- Ti3NiSi4 (Pmm2), P = 4 GPa: DFT-PBE lattice parameter a 3.619 Å, unit-cell parameter b 6.800 Å, c lattice constant 4.512 Å, volumetric mass density 4.705 g/cm3, mean distance to the closest neighbouring atom 2.450 Å, shortest center-to-vertex distance in the Ti coordination polyhedron 2.502 Å
- Ti4Al2CN (P-3m1), P = 7.5 GPa: DFT-PBEsol ΔV/V -4.332 %
- CdZnSe2 (P-4m2), +3% biaxial strain in the (001) plane, other dimensions held: AM05 conduction-band effective mass 0.06 m0
- Mg4AsCl5 (P-62m): PBE0 computed VBM–CBM gap 4.28 eV